According to r2SCAN meta-GGA, Pd2AuCd8 (space group Immm) has an atomic volume of 19.4 Å3/atom.
According to a learned potential, quasi-harmonic to first order, on a structure that the potential relaxed and DFT didn't, Ir$_{4}$ZnAl$_{3}$ (space group Pmmm, no. 47) has an α$_{c}$ (300 K, MLIP) of 7.5 ppm/°C.
At the r2SCAN meta-GGA level, CaMgZn (space group Amm2, no. 38) shows an E$_{form}$ of -0.18 eV per atom.
According to HSE06 hybrid DFT, CuSb$_{2}$F$_{12}$ (copper(II) hexafluoroantimonate) (space group P-1, no. 2) has a theoretical minimum vertical gap between the valence and conduction bands of 4.55 eV and a theoretical E$_{gap}$ with SO coupling of 4.54 eV.